Computed values

According to harmonic transition-state theory on rev-vdW-DF2, the reaction Rh(acac)(cod)* → Rh(cyclo[CH2CH2CHCHCH2CHCHCH])(acac)* + H* on Rh(211) (acac: acetylacetonate, cod: 1,5-cyclooctadiene) (remark: this method missed its lab check on barriers; an adsorbate's ring lies on the surface, and has nearly left its metal) has a log10 of the backward rate constant in s⁻¹ (300 °C, per site at unit coverages) of 2.0.
At the harmonic transition-state theory on RPBE//rev-vdW-DF2 level, the cleavage of HCHO* into HCO* and H* on the (0001) face of ruthenium predosed with 1.9 chd per square nanometre (1.59 nm² cell, chd: 1,3-cyclohexadiene) (remark: an adsorbed state may be short-lived) shows a log10 of the backward rate constant in s⁻¹ (300 °C, per site at unit coverages) of 7.3.
According to harmonic transition-state theory on optB88-vdW//rev-vdW-DF2, the reaction of adsorbed N2H4 with adsorbed F to give adsorbed NH2NH and adsorbed HF on Ir(211) pre-covered with 12.8 F atoms per nm² (supercell area of 1.09 nm²) (remark: the same calculation in rev-vdW-DF2 missed its lab check on clean surfaces' barriers; the layer rearranges into a higher form than its reference, and a lower one may exist; an adsorbed state may be short-lived) has a log10 of the backward rate constant in s⁻¹ (300 °C, per site at unit coverages) of 6.1.